Computed values

SrAu2O4 [I41/a], missing gold atom | r2SCAN with HSE06 band edges | unpaired electrons (charge +1) 0.00 | unpaired electrons (charge 0) 1 | unpaired electrons (charge -1) 2 | unpaired electrons (charge -2) 1 | unpaired electrons (charge -3) 0.00
Al2S3 [R-3c], (01-12) slab, top layer S, then Al, from the bulk band edges | DFT (r2SCAN) | ionization potential 6.47 eV